We ran HSE06 on YMoN3 [No. 40] and found that its unit-cell parameter a is 3.731 angstrom, its lattice constant b is 14.38 angstrom, its lattice parameter c is 5.392 angstrom, its density is 5.209 g/cm³ and its nearest-neighbor distance averaged over all atoms is 1.932 angstrom.